Q: What does r²SCAN give for orthorhombic C1 Te3 Zr5 (#62)?
A: The enthalpy of formation is -0.9 eV per atom.

Task: estimate the HSE result for LiCu3Si2O6 (C2/m).
Answer: magnetic moment per atom 0.0 μB per atom

Q: What does r²SCAN give for the (001) facet of tetragonal Li8 Mg1 Ni1 (#129)?
A: The work function φ is 2.8 eV.

Q: What does r²SCAN give for CaTi4SnGe2O12 (Pmmn)?
A: The D_calc is 4.23 g/cc and the E_coh is 5.96 eV per atom.

Q: What does r²SCAN+rVV10 give for a neutral Se vacancy in Ba2AlSe3 (R-3c)?
A: The total magnetic moment change ΔM upon vacancy formation is 0.00 μ_B.

Q: What does r²SCAN+rVV10 give for monoclinic Be2 Hg1 Te3 (#9)?
A: The magnetic moment per atom is 0.0 μB per atom.

Task: estimate the BEEF-vdW result for ErZrNi (Pnma).
Answer: D_calc 8.38 g/cc and N(EF) 0.91 per eV per atom

Q: What does r²SCAN give for triclinic Gd1 La1 Li2 Nb20 O32 (#1)?
A: The enthalpy of formation is -2.6 eV per atom.